At the PBEsol level, orthorhombic barium cobalt oxide (Ba2CoO3) (space group Immm) (remark: doubtful) shows a largest atomic spin magnetic moment of 1.349 μ_B.
According to r2SCAN, cubic Ba4STe3 (space group Pm-3m) has a volume of 41.6 Å3/atom.
According to LDA, tetragonal cesium niobium fluoride (Cs2NbF4) (space group I4/mmm) has a volume of 18.2 Å3/atom.
According to vdW-DF-C09, tetragonal Ti-Rh-Ga compound TiRh2Ga (space group I4/mmm) has a volume of 14.0 Å3/atom.